First-principles data

Within r²SCAN, substitutional P on the Ru site in amorphous Ru50Zr50 (mean of the per-site values) (remark: this method missed its lab check; a learned potential made the glass; sites were chosen for an easy hop of the host's atom) is found to have an activation energy offset from ruthenium self-diffusion by vacancy hopping (migration energy difference minus vacancy binding energy) of -0.36 eV. Within PBEsol on r2SCAN geometries, substitutional Mg on the Ru site in amorphous Ru80P20 (mean of the per-site values) (remark: the same calculation in r2SCAN missed its lab check; a learned potential made the glass; other atoms move most in some hops; some hops end in hardly any well; only 2 sites gave a value; sites were chosen for an easy hop of the host's atom) is found to have an activation energy offset from ruthenium self-diffusion by vacancy hopping (migration energy difference minus vacancy binding energy) of -1.13 eV.